DFT results

At the r²SCAN+rVV10 level, orthorhombic AgZnGaTe3 (space group C2221) shows a volume of 29.4 Å³ per atom.
According to the RPA on parting layers (on PBEsol's orbitals, with r²SCAN+rVV10's spacing and relaxation), rhombohedral Li3Sb(OH)6Cl2 (space group R-3m) has a RPA interlayer binding energy of 38.6 meV/Å^2.
At the r²SCAN level, triclinic Y2CuScO6 (space group P-1) shows a ΔH_f of -3.05 eV per atom.
According to r²SCAN, rhombohedral Mn3Fe2 (space group R-3m) (remark: the magnetic order is undecided) has a largest atomic magnetic moment of 3.60 μ_B, a net magnetization of 0.00 T, an absolute spin polarisation at the Fermi level of 0.00 % and an energy of the lowest non-ferromagnetic order relative to the ferromagnetic state of -49 meV per magnetic atom.